Computed values

## Fe₄CoGa₅ [P4/mmm], +1% biaxial strain in the (001) plane
PBEsol+DMFT results
max. long-lived d moment (PM state): 0.744 Bohr magnetons
instantaneous d-shell moment (maximum over sites): 1.829 Bohr magnetons
quasi-particle mass in units of the bare band mass: 1.829

## TiNi6Ge6 [P6/mmm]
PBEsol+DMFT results
max. long-lived d moment (PM state): 0.424 Bohr magnetons
instantaneous d-shell moment (maximum over sites): 1.653 Bohr magnetons
quasi-particle mass in units of the bare band mass: 1.331

## MnRuPtGa [R3m]
PBEsol+DMFT results
max. long-lived d moment (PM state): 3.698 Bohr magnetons
instantaneous d-shell moment (maximum over sites): 3.840 Bohr magnetons

## La₂Co₂Ge [R3̄m]
PBEsol+DMFT results
max. long-lived d moment (PM state): 0.146 Bohr magnetons
instantaneous d-shell moment (maximum over sites): 1.407 Bohr magnetons
quasi-particle mass in units of the bare band mass: 1.160

## MnZn₃Te₂Se₂ [Cmm2], on the lattice of MnNi3Te2Se2
PBEsol+DMFT results
max. long-lived d moment (PM state): 4.602 Bohr magnetons
instantaneous d-shell moment (maximum over sites): 4.647 Bohr magnetons

## Ti₃Pt₁₂Cu [P4/mmm], on the lattice of Mn3Pt12Cu
PBEsol+DMFT results
max. long-lived d moment (PM state): 0.046 Bohr magnetons
instantaneous d-shell moment (maximum over sites): 1.559 Bohr magnetons
quasi-particle mass in units of the bare band mass: 1.014

## CoPt2Fe [P4/mmm]
PBEsol+DMFT results
max. long-lived d moment (PM state): 2.544 Bohr magnetons
instantaneous d-shell moment (maximum over sites): 2.800 Bohr magnetons

## FeCo₄Cu₃ [Pmmm]
PBEsol+DMFT results
max. long-lived d moment (PM state): 2.191 Bohr magnetons
instantaneous d-shell moment (maximum over sites): 2.550 Bohr magnetons

## IrCo5Al2 [Amm2]
PBEsol+DMFT results
max. long-lived d moment (PM state): 0.684 Bohr magnetons
instantaneous d-shell moment (maximum over sites): 1.558 Bohr magnetons
quasi-particle mass in units of the bare band mass: 2.037

## RuCoSi [P4/nmm]
PBEsol+DMFT results
max. long-lived d moment (PM state): 0.294 Bohr magnetons
instantaneous d-shell moment (maximum over sites): 1.497 Bohr magnetons
quasi-particle mass in units of the bare band mass: 1.452

## Cr₂Se₃ [P3̄1c], +2% biaxial strain in the (0001) plane
PBEsol+DMFT results
max. long-lived d moment (PM state): 3.289 Bohr magnetons
instantaneous d-shell moment (maximum over sites): 3.515 Bohr magnetons

## ordered Ba₀.₅Ca₀.₅Mn₂As₂ [Pm]
PBEsol+DMFT results
max. long-lived d moment (PM state): 3.138 Bohr magnetons
instantaneous d-shell moment (maximum over sites): 3.393 Bohr magnetons

## TiAlO₃ [Pnma], -1.5% uniaxial strain along [010]
PBEsol+DMFT results
max. long-lived d moment (PM state): 0.969 Bohr magnetons
instantaneous d-shell moment (maximum over sites): 1.321 Bohr magnetons

## Y₂Ni₄AlSi₃ [P4̄m2], -0.8% biaxial strain in the (001) plane
PBEsol+DMFT results
max. long-lived d moment (PM state): 0.093 Bohr magnetons
instantaneous d-shell moment (maximum over sites): 1.002 Bohr magnetons
quasi-particle mass in units of the bare band mass: 1.146

## Cu3VO4 [I-42m]
PBEsol+DMFT results
max. long-lived d moment (PM state): 0.026 Bohr magnetons
instantaneous d-shell moment (maximum over sites): 1.593 Bohr magnetons

## TiAlMo5 [Fmm2]
PBEsol+DMFT results
max. long-lived d moment (PM state): 0.144 Bohr magnetons
instantaneous d-shell moment (maximum over sites): 1.759 Bohr magnetons
quasi-particle mass in units of the bare band mass: 1.129

## SrFeHgGa₂ [P4/mmm]
PBEsol+DMFT results
remark: not the ground state
max. long-lived d moment (PM state): 0.479 Bohr magnetons
instantaneous d-shell moment (maximum over sites): 1.812 Bohr magnetons
quasi-particle mass in units of the bare band mass: 1.407

## G-phase MnAl₁₂, -1.5% uniaxial strain along [111]
PBEsol+DMFT results
max. long-lived d moment (PM state): 0.231 Bohr magnetons
instantaneous d-shell moment (maximum over sites): 1.939 Bohr magnetons
quasi-particle mass in units of the bare band mass: 1.087

## W₄Mo₃ [R3̄m], -2.4% biaxial strain in the (0001) plane
PBEsol+DMFT results
max. long-lived d moment (PM state): 0.066 Bohr magnetons
instantaneous d-shell moment (maximum over sites): 1.725 Bohr magnetons
quasi-particle mass in units of the bare band mass: 1.041

## epsilon carbide (Fe₃C), -1.5% biaxial strain in the (0001) plane
PBEsol+DMFT results
max. long-lived d moment (PM state): 0.991 Bohr magnetons
instantaneous d-shell moment (maximum over sites): 2.011 Bohr magnetons
quasi-particle mass in units of the bare band mass: 2.371

## Ca₄Mn₃Zn [Pmm2]
PBEsol+DMFT results
max. long-lived d moment (PM state): 3.823 Bohr magnetons
instantaneous d-shell moment (maximum over sites): 3.869 Bohr magnetons

## IrPtCo₆Si₄ [Pm], -1% biaxial strain in the (001) plane
PBEsol+DMFT results
max. long-lived d moment (PM state): 0.349 Bohr magnetons
instantaneous d-shell moment (maximum over sites): 1.412 Bohr magnetons
quasi-particle mass in units of the bare band mass: 1.525

## Ta₃Pd₂ [I4/mmm], -3% biaxial strain in the (100) plane
PBEsol+DMFT results
max. long-lived d moment (PM state): 0.000 Bohr magnetons
instantaneous d-shell moment (maximum over sites): 0.800 Bohr magnetons
quasi-particle mass in units of the bare band mass: 1.007

## ferberite (FeWO4) [P2/c], +1.5% biaxial strain in the (001) plane
PBEsol+DMFT results
max. long-lived d moment (PM state): 3.803 Bohr magnetons
instantaneous d-shell moment (maximum over sites): 3.834 Bohr magnetons

## Co₆CdCu₂Si₃ [Cmmm]
PBEsol+DMFT results
max. long-lived d moment (PM state): 0.211 Bohr magnetons
instantaneous d-shell moment (maximum over sites): 1.348 Bohr magnetons
quasi-particle mass in units of the bare band mass: 1.478

## CoPt₅Zn₄ [P4/mmm], +1% biaxial strain in the (001) plane, other dimensions held
PBEsol+DMFT results
max. long-lived d moment (PM state): 1.881 Bohr magnetons
instantaneous d-shell moment (maximum over sites): 2.007 Bohr magnetons

## Ti₃VC₂P₂ [P6̄m2], P-6m2 order with 20% unlike pairs
PBEsol+DMFT results
max. long-lived d moment (PM state): 0.177 Bohr magnetons
instantaneous d-shell moment (maximum over sites): 1.785 Bohr magnetons
quasi-particle mass in units of the bare band mass: 1.138

## Ta₃TiC₂Ge₂ [P3m1]
PBEsol+DMFT results
max. long-lived d moment (PM state): 0.082 Bohr magnetons
instantaneous d-shell moment (maximum over sites): 1.563 Bohr magnetons
quasi-particle mass in units of the bare band mass: 1.037

## Fe6GaGe [P4/mmm]
PBEsol+DMFT results
max. long-lived d moment (PM state): 1.809 Bohr magnetons
instantaneous d-shell moment (maximum over sites): 2.341 Bohr magnetons

## LaMnSbO₆ [P312]
PBEsol+DMFT results
max. long-lived d moment (PM state): 2.973 Bohr magnetons
instantaneous d-shell moment (maximum over sites): 3.172 Bohr magnetons

## Li₂CrBr₄ [C2/m], +1.6% biaxial strain in the (010) plane
PBEsol+DMFT results
max. long-lived d moment (PM state): 3.994 Bohr magnetons
instantaneous d-shell moment (maximum over sites): 4.050 Bohr magnetons

## NiAs-type VS, at 7.5 GPa
PBEsol+DMFT results
max. long-lived d moment (PM state): 0.347 Bohr magnetons
instantaneous d-shell moment (maximum over sites): 1.915 Bohr magnetons
quasi-particle mass in units of the bare band mass: 1.415